Computed values

r2SCAN gives orthorhombic AlLaSiZn₂ (space group Imm2) a bare plasma frequency ωpl of 3.07 eV, an RMS Fermi velocity of 5.41 ×10⁵ m/s, a ρ·λ of 30.2 ×10⁻¹⁶ Ω m², a lowest Drude plasma frequency of 2.38 eV, a Drude plasma energy (maximum over directions) of 3.51 eV and a ρλ product along the best axis of 24.2 ×10⁻¹⁶ Ω m².

r2SCAN gives orthorhombic Ca₂LaS₃ (space group Immm) a distance between the nearest calcium and sulfur atoms of 2.83 Å and a distance between the nearest lanthanum and sulfur atoms of 2.89 Å.